DFT-PBEsol run on Ru₃Co₂Ni (112̄0) surface (space group P3m1), 3.9 Å thick film finished: surface energy = 3.1 J/m²
SevenNet-l3i5 (machine-learned potential) run on Ca3Ir4Sn4 (space group I-43m), (001) surface, 8.0 Å film finished: surface energy = 0.9 J/m²
PBEsol+SOC run on EuSnF7 (space group P21), (001) surface, 8.1 Å film finished: surface energy = 0.5 J/m²
SCAN run on orthorhombic beryllium silicon nitride (1 0 0) surface, 12.4 Å thick film (remark: doubtful: it includes the strain energy of another functional's geometry) finished: surface energy = 2.6 J/m²